According to LDA on r²SCAN+rVV10 geometries, a freestanding Hf0.5Zr0.5O2 membrane with (100) faces and 6 cation layers, derived from the polar oIII polymorph (Pca2_1) (c is the polar axis, cation planes alternate between Hf and Zr, in-plane strain +1.5% (biaxial), nothing adsorbed) (remark: not checked against measurements) has a relative energy of the identically strained bulk counterpart (unstrained monoclinic P21/c bulk taken as zero) of 86.0 meV per cation.

According to one-shot HSE06 on r²SCAN+rVV10 orbitals and geometries, a free-standing (100) slab of tetragonal (P42/nmc) HfO2 with 8 cation layers (indexed using lattice parameters 3.6, 3.6 and 5.2 Å, applied biaxial strain of +1.5%, nothing adsorbed) (remark: not checked against measurements) has a relative energy of the identically strained bulk counterpart (unstrained monoclinic P21/c bulk taken as zero) of 165.8 meV per cation.